r2SCAN+DMFT at 600 K with a fixed double counting, paramagnetic predicts that tetragonal Mn<sub>2</sub>B has a PM-state E<sub>gap</sub> (DMFT) of 0.0 eV, a largest instantaneous local magnetic moment along one axis from DMFT of 2.01 μB and a largest screened local moment along one axis from paramagnetic DMFT of 0.44 μB. Experimentally, Mn2B (phase not stated) has a band gap of 0 eV (a metal, no gap).

r2SCAN predicts that cubic antiperovskite Ca<sub>3</sub>GeO has a density of 3.33 g/cc and a cohesive energy of 4.34 eV atom⁻¹.

PBEsol gives orthorhombic GaCo<sub>2</sub>YC [Cmcm] a formation energy per atom of -0.4 eV atom⁻¹.

r2SCAN gives Mn5Fe3 [Cmmm] a formation energy per atom of 0.1 eV atom⁻¹.

PBEsol+DMFT at 600 K with U = 3.9 eV and a fixed double counting predicts that monoclinic V<sub>5</sub>RbSe<sub>8</sub> [C2/m] (u: 3.9, double counting: fixed, bands: pbesol, kelvin: 600) has a magnetic-ion contribution to the states at the poorer edge of the DMFT gap (0 if there is no gap or a wide band sets it) of 0.00 %.

r2SCAN predicts that rhombohedral FeMnBiSrO<sub>6</sub> [R3] has a density of 7.22 g/cc, a ΔE vs. competing phases of 15 meV/atom and a cohesive energy of 4.94 eV atom⁻¹.

r2SCAN gives a wurtzite-derived MgGeN<sub>2</sub>(100) slab a surface energy of 1.8 J m⁻².

r2SCAN+rVV10 predicts that a chalcopyrite CdGeAs<sub>2</sub>(101) slab [I-42d] has a surface energy of 0.8 J m⁻².